First-principles data

| compound | functional | remark | acceptor binding energy [eV] |
|---|---|---|---|
| cubic GaN, doped with 10^17.85 cm⁻³ Mg, grown at 1400 °C with anion share 1 and 10^0 bar of hydrogen, annealed at 800 °C | VASP (PBEsol with hybrid band edges) | hydrogen from H2 or its compound with the anion, whichever gives it the lower chemical potential | 0.127 |